Simulation summary

We ran r2SCAN on S at the Σ9 (221)[1-10] symmetric tilt grain boundary in fcc Cu (substituting for Cu 2.2 Å from the boundary plane, one solute atom per 0.77 nm²) (remark: this method missed its lab check) and found that its segregation energy from a substitutional site in bulk Cu (negative if bound) is -0.38 eV.